Task: estimate the r2SCAN result for BaScB12 (space group Fm-3m).
Answer: wavelength of the reflectance dip 410 nm and dip reflectivity R$_{dip}$ 26 %

Q: What does r2SCAN give for AlCuLa$_{4}$ (space group P2$_{1}$/m, no. 11)?
A: The computed bandgap is 0.0 eV.